HSE06 ΔSCF on r2SCAN+rVV10 geometries predicts that a C atom (in C5HF6O2; bonded to O and 2 C; one of 2 alike) of reacted hexafluoroacetylacetone (enol) (split into C5HF6O2 (on In) and H (on O)) on hydroxylated bixbyite In2O3(111) surface with 3.4 bridging OH groups per nm² (0.56 nm⁻² coverage) (remark: its lab check passed, but had no case like this; other products may be lower; less sure, as electrons probably drifted into a level that the hole pulls down) has a C 1s BE (vs. E_vac of the adsorbate-free surface, one-point calibration to experiment) of 292.17 eV.
PBEsol ΔSCF on r2SCAN+rVV10 geometries predicts that a C atom (in CO; bonded to O, and to 3 Co of the surface) of the adsorbed product of the step Mo(CO)6 → Mo(CO)5* + CO* on bare Co(0001) (coverage 1.19 per nm²) (remark: its lab check passed, but had no case like this; the product may have lower forms) has a C 1s binding energy (referenced to the Fermi level, calibrated to one measured line) of 285.33 eV.